With HSE06, we obtain for Pb4S3Se (Cmmm, no. 65) (+1.5% biaxial strain in the (001) plane) a theoretical direct band gap of 0.969 eV. With r²SCAN, we obtain for In2Ga2SeTe3 (Fmm2, no. 42) (+5.4% shear strain between [010] and [100]) (remark: doubtful: the gap is so narrow that the bands may be crossed or inverted) a theoretical direct band gap of 0.082 eV. With Stillinger-Weber (force field), we obtain for Cd6SSe2Te3 (Cm, no. 8) (-1.5% biaxial strain in the (001) plane) a mean atomic volume of 30 A^3/atom. Calculations on SnSi4Ge5 (I-4m2) (-2.4% biaxial strain in the (001) plane) with GFN1-xTB (tight binding) yield a mean atomic volume of 23 A^3/atom.